TaW3Mo4 (#71) / r2SCAN / nearest neighbours (W–Mo): 2.71 Å / nearest neighbours (Ta–W): 2.75 Å
ZnTeO4 (Pbcn) / r2SCAN / nearest neighbours (Te–O): 1.87 Å / nearest neighbours (Zn–O): 2.03 Å
LaMgAu2Al2 (P-3m1) / r2SCAN / nearest neighbours (Au–Al): 2.58 Å / nearest neighbours (Mg–Al): 2.93 Å / nearest neighbours (La–Au): 3.38 Å
BaAuGa3 (#107) / r2SCAN / nearest neighbours (Au–Ga): 2.64 Å / nearest neighbours (Ba–Ga): 3.43 Å
CaSc (#129) / r2SCAN / nearest neighbours (Sc–Sc): 3.13 Å / nearest neighbours (Ca–Sc): 3.57 Å
Nb2CSb MAX phase (P63/mmc) / r2SCAN / nearest neighbours (Nb–C): 2.24 Å / nearest neighbours (Nb–Sb): 2.89 Å
LiCu2F5 (#63) / r2SCAN / nearest neighbours (Li–F): 1.86 Å / nearest neighbours (Cu–F): 1.87 Å
Pb3(AsO4)Br3 (#160) / r²SCAN+rVV10 / nearest neighbours (As–O): 1.68 Å / nearest neighbours (Pb–O): 2.33 Å / nearest neighbours (Pb–Br): 3.07 Å
Zn4O(AsO4)2 (P21/c) / r2SCAN / nearest neighbours (As–O): 1.68 Å / nearest neighbours (Zn–O): 1.93 Å
CrFeNi (#107) / r2SCAN / nearest neighbours (Cr–Fe): 2.50 Å / nearest neighbours (Cr–Ni): 2.50 Å
Sc6PtAs2 (#189) / r2SCAN / nearest neighbours (Sc–Pt): 2.69 Å / nearest neighbours (Sc–As): 2.81 Å
Tl2Pa2Se5 (#64) / r²SCAN+rVV10 / nearest neighbours (Pa–Se): 2.87 Å / nearest neighbours (Tl–Se): 3.26 Å
Sr3Rh4Sb4 (Immm) / r2SCAN / nearest neighbours (Rh–Sb): 2.55 Å / nearest neighbours (Sr–Sb): 3.34 Å
Ni2Cu13 (P-1) / r2SCAN / nearest neighbours (Ni–Ni): 2.48 Å / nearest neighbours (Ni–Cu): 2.49 Å / nearest neighbours (Cu–Cu): 2.50 Å
FePd12Sn3 (P4/mmm) / r2SCAN / nearest neighbours (Fe–Pd): 2.72 Å / nearest neighbours (Pd–Pd): 2.72 Å / nearest neighbours (Pd–Sn): 2.81 Å
Y3Sc3RuBi2 (#189) / r²SCAN+rVV10 / nearest neighbours (Sc–Ru): 2.74 Å / nearest neighbours (Y–Ru): 3.11 Å / nearest neighbours (Sc–Bi): 3.18 Å
LaRhIrP2 (#129) / r2SCAN / nearest neighbours (Ir–P): 2.36 Å / nearest neighbours (Rh–P): 2.49 Å / nearest neighbours (La–P): 3.14 Å
CaMgSc4O8 (#160) / r2SCAN / nearest neighbours (Sc–O): 2.00 Å / nearest neighbours (Mg–O): 2.02 Å / nearest neighbours (Ca–O): 2.26 Å
Sr2MgGa (P4/mmm) / r2SCAN / nearest neighbours (Sr–Ga): 3.36 Å / nearest neighbours (Sr–Mg): 3.64 Å
Na5AuO2Se (P4/mmm) / r2SCAN / nearest neighbours (Au–O): 2.00 Å / nearest neighbours (Na–O): 2.26 Å / nearest neighbours (Na–Se): 3.06 Å
AuZn2 (Cmcm) / r2SCAN / nearest neighbours (Zn–Zn): 2.68 Å / nearest neighbours (Au–Zn): 2.70 Å
KCuPaSe3 (#63) / r²SCAN+rVV10 / nearest neighbours (Cu–Se): 2.43 Å / nearest neighbours (Pa–Se): 2.85 Å / nearest neighbours (K–Se): 3.28 Å
Cm2Ge2O7 (#1) / r2SCAN / nearest neighbours (Ge–O): 1.71 Å / nearest neighbours (Cm–O): 2.28 Å
La5GaAl2 (#140) / r2SCAN / nearest neighbours (Al–Al): 2.91 Å / nearest neighbours (La–La): 3.10 Å / nearest neighbours (La–Ga): 3.20 Å
TaNbMo3 (#12) / r2SCAN / nearest neighbours (Mo–Mo): 2.74 Å / nearest neighbours (Nb–Mo): 2.74 Å / nearest neighbours (Ta–Mo): 2.75 Å
YScZn17 (#160) / r2SCAN / nearest neighbours (Zn–Zn): 2.50 Å / nearest neighbours (Sc–Zn): 2.97 Å / nearest neighbours (Y–Zn): 3.07 Å
Ca7RhN6 (#72) / r2SCAN / nearest neighbours (Rh–N): 1.99 Å / nearest neighbours (Ca–N): 2.33 Å
C2H5ClN6PbS (#14) / r²SCAN+rVV10 / nearest neighbours (N–H): 1.02 Å / nearest neighbours (C–N): 1.32 Å / nearest neighbours (C–S): 1.71 Å / nearest neighbours (H–Cl): 2.25 Å / nearest neighbours (Pb–N): 2.42 Å
K3Sm2AcSe6 (#12) / r²SCAN+rVV10 / nearest neighbours (Sm–Se): 2.95 Å / nearest neighbours (Ac–Se): 3.09 Å / nearest neighbours (K–Se): 3.23 Å
delta-germanium disulfide (#142) / r²SCAN+rVV10 / nearest neighbours (Ge–S): 2.22 Å
CuIn2 (#70) / r2SCAN / nearest neighbours (Cu–In): 2.70 Å
Ca5LaPd6 (#65) / r2SCAN / nearest neighbours (Ca–Pd): 3.02 Å / nearest neighbours (La–Pd): 3.03 Å